First-principles data

Formula  Case  Method  Remark  Result
loss of one H atom from adsorbed HCOOH to the Rh(111) surface, leaving COOH* and H*, at a fluorine precoverage of 9.9 atoms per nm²  A = 1.01 nm²  harmonic transition-state theory on optB88-vdW//rev-vdW-DF2  the same calculation in rev-vdW-DF2 missed its lab check on clean surfaces' barriers; the barrier may be too high, as the path starts above the reactants' lowest state  log10(k_f/s⁻¹) at 200 °C 0.8; log10(k_f/s⁻¹) at 300 °C 2.8; log10(k_f/s⁻¹) at 400 °C 4.2; 300 °C reverse rate constant per site at unit coverages, log10(k/s⁻¹) 5.4
the reaction CH2CF2* → CHCF2* + H* on Ir(100)  -  harmonic transition-state theory on r2SCAN+rVV10//rev-vdW-DF2  the same calculation in rev-vdW-DF2 missed its lab check on barriers  log10(k_f/s⁻¹) at 200 °C 10.3; log10(k_f/s⁻¹) at 300 °C 10.7; log10(k_f/s⁻¹) at 400 °C 11.0; 300 °C reverse rate constant per site at unit coverages, log10(k/s⁻¹) 6.9; log10 of the reactive sticking coefficient at 300 °C 0.0
the reaction MoCp2Cl2* → Mo(cyclo[CCHCHCHCH])CpCl2* + H* on Mo(110) precovered with 24.0 B per nm²  1.75 nm² cell  harmonic transition-state theory on r2SCAN+rVV10//rev-vdW-DF2  the same calculation in rev-vdW-DF2 missed its lab check on clean surfaces' barriers; the barrier may be too high, as the path starts above the reactants' lowest state; the search may have missed a lower arrangement of the layer; may be too fast, as any rise to the separated fragments isn't counted; further bonds break past the saddle  log10(k_f/s⁻¹) at 200 °C -2.1; log10(k_f/s⁻¹) at 300 °C 0.5; log10(k_f/s⁻¹) at 400 °C 2.4; log10 of the reactive sticking coefficient at 300 °C -0.2
the reaction Ru(C6H6)(tmm)* → Ru(cyclo[CCHCHCHCHCH])(tmm)* + H* on Ru(0001) precovered with 10.1 H per nm²  1.59 nm² cell, tmm: trimethylenemethane  harmonic transition-state theory on rev-vdW-DF2  this method missed its lab check on clean surfaces' barriers; the barrier may be too high, as the path starts above the reactants' lowest state; the search may have missed a lower arrangement of the layer; may be too fast, as any rise to the separated fragments isn't counted  log10(k_f/s⁻¹) at 200 °C 6.3; log10(k_f/s⁻¹) at 300 °C 7.4; log10(k_f/s⁻¹) at 400 °C 8.2